Q: What does r2SCAN give for Mg$_2$CdO$_3$ (P2$_1$/m, No. 11)?
A: The volume is 11 Å^3/atom.

Q: What does SevenNet-0 (machine-learned potential) give for Cs$_3$P$_2$Br$_7$Cl$_2$ (Cm, No. 8)?
A: The volume is 37 Å^3/atom.

Task: estimate the LDA result for In$_3$P$_2$As (Imm2, No. 44).
Answer: volume 26 Å^3/atom

Q: What does PET-OMat-S (machine-learned potential) give for K2WBr3Cl3 (Fmm2)?
A: The volume is 31 Å^3/atom.